LDA gives the (100) surface of CdHg2SeTe2 (space group Imm2) (11.3 Å film) (remark: doubtful: it includes the strain energy of another functional's geometry) a surface energy γ of 0.30 J/m².
r2SCAN+SOC predicts that O substituting for B in W2B (space group I4/mcm) (25% O) has a D(E) averaged from about 0.4 eV below to about 0.4 eV above EF of 0.477 states/eV per atom.
PET-OMAD-S+D3(BJ) (machine-learned potential) predicts that YScInN3 (space group P4/nmm) has a Hill shear modulus of 121.2 GPa, a Hill Young's modulus EH of 298.7 GPa, a c11 of 356.7 GPa, a c12 of 85.37 GPa, a c13 of 109.2 GPa and a c33 of 351.6 GPa.
r²SCAN gives TiPtNiZn (space group I-4m2) (remark: doubtful: the average over energy may be far from the value at the Fermi level itself, and can even change the other way) a D(E) averaged from about 0.4 eV below to about 0.4 eV above EF of 0.577 states/eV per atom.
LDA predicts that the Zr4ZnIn(110) surface (space group C2/m) (thickness t = 14.5 Å) has a D(E) averaged from about 0.2 eV below to about 0.2 eV above EF of 0.803 states/eV per atom.
r²SCAN predicts that the Ti2ZnGe3(010) surface (space group Amm2) (thickness t = 9.1 Å) has an average nearest-neighbor distance ⟨dNN⟩ of 2.580 Å, a vertical distance between the film's topmost and bottommost nuclei of 7.637 Å and a minimum distance between any two atoms of 2.537 Å.
GGA-PBEsol gives MgRh3In2 (space group Cmmm) a ΔEf of -0.51 eV/atom.
HSE predicts that Y6ZnTe2 (space group P-62m) has a D(E) averaged from about 0.4 eV below to about 0.4 eV above EF of 0.947 states/eV per atom.
GGA-PBEsol predicts that In2Ga2PAs3 (space group Cmm2) has a calculated E_LUMO − E_HOMO of 0.048 eV.
MACE-MPA-0 (machine-learned potential) gives a neutral indium antisite on the thallium site (InTl) in RbTlIn2I4 (space group P2/m) (supercell size: 32 atoms, reference: pure elements) a defect formation enthalpy ΔHf of 0.42 eV.
optB88-vdW predicts that the BaMg5Ga2(010) surface (space group Immm) (thickness t = 12.2 Å) (remark: doubtful) has a D(E) averaged from about 0.2 eV below to about 0.2 eV above EF of 0.460 states/eV per atom.
GGA-PBEsol predicts that the KCaAs(100) surface (space group P4/nmm) (thickness t = 5.1 Å) has a surface energy γ of 0.43 J/m².
SOGGA predicts that hafnium at the vanadium position (Hf_V) in V2MoSi (space group P42/mmc) (1/16 substitution) (remark: doubtful: it includes the strain energy of another functional's geometry) has a substitutional energy of 0.96 eV.
HSE gives indium at the tin position (InSn) in SnSi2As4 (space group P-42m) (1/4 substitution) a calculated max. energy gap near EF of 0.270 eV and a calculated E_LUMO − E_HOMO of 0.000 eV.
GGA-PBEsol predicts that the CoNi3Cu2(0001) surface (space group P-3m1) (thickness t = 18.2 Å) has a magnetization M of 0.56 μB per atom.
r2SCAN+SOC gives the Hf6CuZn5(001) surface (space group Immm) (thickness t = 13.8 Å) a D(E) averaged from about 0.2 eV below to about 0.2 eV above EF of 0.737 states/eV per atom.
r²SCAN predicts that a neutral missing strontium atom (VSr) in Sr2Zn4GaSn3 (space group P-4m2) (supercell size: 30 atoms) has a D(E) averaged from about 0.4 eV below to about 0.4 eV above EF of 0.286 states/eV per atom.
GGA-PBEsol gives CaZn3Ge2 (space group C2/m) a lowest optical-branch frequency at the BZ center (negative for an imaginary mode) of 42.69 cm⁻¹.
LDA gives neutral interstitial carbon (C_i) in KBC4N4 (space group I41/a) (supercell size: 40 atoms, reference: pure elements) (remark: doubtful: it includes the strain energy of another functional's geometry) a defect formation enthalpy ΔHf of 2.17 eV.
HSE gives the Sc4IrCu2Zn(10-10) surface (space group R-3m) (thickness t = 5.3 Å) a calculated Eg of 0.00 eV.
r²SCAN gives Hf2Zr2P3O (space group Cmmm) a Hf–neighbour distance averaged over the 6 closest atoms of 2.550 Å.
r2SCAN+rVV10 gives a neutral missing nickel atom (VNi) (site 2 of 2) in Ni6InSb (space group P-6m2) (supercell size: 24 atoms) a D(E) averaged from about 0.4 eV below to about 0.4 eV above EF of 0.870 states/eV per atom.
HSE gives In4Al3P2As5 (space group P1) a calculated max. energy gap near EF of 1.521 eV and a calculated E_LUMO − E_HOMO of 1.521 eV.
revTPSS gives CsKAs2F8 (space group C2) (remark: doubtful: it includes the strain energy of another functional's geometry) a ΔE_mix vs. C2 CsAsF4 and C2 KAsF4 of 0.958 meV per atom.